- Ti2Pd2GaSb (space group Ama2), at 10 GPa: r2SCAN d_max from Ti to its first coordination shell 3.036 Å, ΔV/V0 -6.208 %
- YScTi4Co2 (space group Pm), at 5 GPa: r2SCAN d_max from Ti to its first coordination shell 2.399 Å, ΔV/V0 -4.827 %